Calculations on a (101) film of Ti2Ni (about 14 Å thick ({310} on the underlying cubic axes)) with DFT-PBEsol yield an E_vac − EF of 3.2 eV.

With HSE12s+SOC, we obtain for a (001) surface slab of thorium monocarbide (ThC) (about 8 Å thick, with Nb for the outermost Th) an E_vac − EF of 4.4 eV.

Calculations on a (010)-oriented surface of InAg2Au6 in C2/m, No. 12 (8.3 Å film) with EV93 yield an E_vac − EF of 4.1 eV.

Calculations on a (10-10)-oriented surface of Al3Ni2Pt in P-3m1, No. 164 (10.8 Å film) with DFT-PBEsol yield an E_vac − EF of 4.6 eV.

With DFT-PBEsol, we obtain for a (110) film of Pt3Cu (about 10 Å thick ({100} on the underlying cubic axes)) an E_vac − EF of 5.6 eV.

Calculations on a (100)-oriented surface of Rh8W in I4/mmm, No. 139 (8.1 Å film) with DFT-HSE06 yield an E_vac − EF of 4.2 eV.

With DFT-r2SCAN, we obtain for a (001) surface slab of AuMg2Ba (about 13 Å thick (on the ordered crystal's own axes), with In for the outermost Mg) an E_vac − EF of 3.7 eV.

Calculations on the (010) surface of NiSn2 in Pnma (8.0 Å film) with DFT-HSE06 yield an E_vac − EF of 4.4 eV.